DFT results

* AsB (space group P6<sub>3</sub>/mmc, hexagonal), two-dimensional structure, 2 layers: LDA ionization potential 5.2 eV
* PaSb<sub>2</sub>, (100)-oriented film, about 9 Å thick: HSEsol (remark: doubtful: this k-mesh is coarse for a metal) ionization potential 4.5 eV
* ordered SnS<sub>1.8</sub>Se<sub>0.2</sub> (space group Cm, monoclinic), two-dimensional structure, 1 layer: LDA (remark: doubtful) ionization potential 6.5 eV
* (001)-oriented gamma-AlLiO<sub>2</sub> surface, 4.7 Å film: WC ionization potential 6.1 eV
* TlSe (space group I4/mcm), (101) surface, 7.8 Å film: HSE03 (remark: doubtful: the cells may differ in a second way, such as a distortion that only some of them made, so their differences needn't come from the stated change) ionization potential 5.0 eV
* PtPBr (space group P3m1), sheet, 3 layers: LDA ionization potential 5.4 eV
* GeSb<sub>2</sub>Se<sub>4</sub> (space group R3m, rhombohedral), two-dimensional structure, 1 layer: r2SCAN+rVV10 (remark: doubtful) ionization potential 5.0 eV
* (010)-oriented monoclinic ClKO<sub>3</sub> surface, 11.2 Å film: PBE0@PBE ionization potential 8.2 eV
* (10-10)-oriented ordered CuIn<sub>0.5</sub>Al<sub>0.5</sub>O<sub>2</sub> surface (space group P-3m1, trigonal), 8.0 Å film: PBEsol ionization potential 4.9 eV
* (110)-oriented B2 BrCs surface, 9.0 Å film: HSE06@PBE ionization potential 6.0 eV; vs measured: BrCs (Pm-3m): ionisation energy 7.29 eV (photoelectric threshold)
* (010)-oriented ordered AlP<sub>0.2</sub>As<sub>0.6</sub>Sb<sub>0.2</sub> surface (space group Cm, monoclinic), 6.1 Å film: r2SCAN+D3(BJ) ionization potential 5.5 eV
* alpha-O<sub>2</sub>Pt (space group P-3m1, trigonal), two-dimensional structure, 2 layers: LDA ionization potential 7.1 eV